Crystal; Space group; Case; Method; Remark; Energy of substitution [eV]
Li4Ba3Bi4; No. 12; Sb at the Bi position (Sb_Bi) (6-fold site), 1 out of 12; r²SCAN+SOC; doubtful: it includes the strain energy of another functional's geometry; -0.4